First-principles data

Calculations on TaRh5 (P-62m) with r2SCAN+SOC yield an E_form of -0.4 eV per atom.
With r2SCAN+SOC, we obtain for Ta3ZrC4 (Pmmm) an E_form of -0.8 eV per atom.
When OsSi2 (Cmce) is measured, the formation enthalpy is -24.6 kcal/mol (298 K). Calculations on OsSi2 (Fm-3m) with OFR2 yield an E_form of -0.1 eV per atom.
With HSE06 hybrid DFT, we obtain for LaIrPt (Imma) an E_form of -1.0 eV per atom.
Calculations on Y2Ir2In (Immm) with r2SCAN meta-GGA yield an E_form of -0.9 eV per atom.
With GGA-PBEsol, we obtain for In5Ga2Sb7 (R3m) an E_form of -0.1 eV per atom.
With optPBE-vdW, we obtain for MgPtCuSn (F-43m) an E_form of -0.4 eV per atom.
With DFT-LDA, we obtain for Hf2PtSe4Te2 (Cm) (remark: doubtful: it includes the strain energy of another functional's geometry) an E_form of -0.8 eV per atom.